| formula | symmetry | system | theory | result |
|---|---|---|---|---|
| SiO2 | Pna21 | +0.8% uniaxial strain along [001] | DFT (PBEsol) | strain-induced change in total energy 0.172 meV per atom; σ (uniaxial, tension positive) 0.486 GPa |
| Fe5Si3 | P63/mcm | -2% biaxial strain in the (0001) plane | CHGNet 0.3.0 (machine-learned potential) | strain-induced change in total energy 5.935 meV per atom; average in-plane normal stress (+ tensile, − compressive) -3.968 GPa |